According to r²SCAN+rVV10, an antiparallel bilayer of CdI$_2$-type ZnBr$_2$ on HfSe$_2$ with AbC BaC stacking (site letters run upward, cations lowercase and anions uppercase, layers constrained to equal in-plane lattice constants) (remark: not checked against measurements; rough, as the fitted sliding curve is poor) has an interlayer C-mode frequency (rigid-layer approximation) of 11.5 cm^-1.